Calculated properties

Calculations on Mg6Ni3Fe2O12 (space group C2) (start: HSE06) with DFT (HSE06) yield a HSE06 starting-point band gap for G0W0 of 3.21 eV. With GGA-PBEsol, we obtain for the Nb2Mn3Be(10-17) surface (space group R-3m) (without spin polarization) a work function φ of 4.13 eV.